First-principles data

Y(OH)Se·H2O in #25
functional: r2SCAN+rVV10
formation energy from the elements: -1.69 eV per atom

NbI2 in #139
functional: r2SCAN+rVV10
formation energy from the elements: -0.53 eV per atom

PbO in #64
functional: rev-vdW-DF2
formation energy from the elements: -1.16 eV per atom
measured: PbO (phase not stated): formation enthalpy = -52.5 kcal/mol, or -1.14 eV/atom (298 K)

TlF in #63
functional: GGA-PBE
formation energy from the elements: -1.72 eV per atom
measured: TlF (α): formation enthalpy = -77.8 kcal/mol (298 K)

BiIn2GaS6 in #11
functional: r2SCAN+rVV10
formation energy from the elements: -0.72 eV per atom

La3NiO6 in #10
functional: r²SCAN
formation energy from the elements: -3.03 eV per atom

Co3O4 in P63mc
functional: r²SCAN
formation energy from the elements: -1.25 eV per atom
measured: Co3O4 (Fd-3m): formation enthalpy = -891 kJ/mol (298 K)

KTl2Ag3S3 in P21/m
functional: r2SCAN+rVV10
formation energy from the elements: -0.42 eV per atom

SbBrF2 in #82
functional: r2SCAN+D4
formation energy from the elements: -1.83 eV per atom

Na2LiCoO4 in #2
functional: r²SCAN
formation energy from the elements: -1.47 eV per atom

CoNi5 in #12
functional: r²SCAN
formation energy from the elements: 0.00 eV per atom

Cr2WO6 in #149
functional: r2SCAN+U
formation energy from the elements: -2.24 eV per atom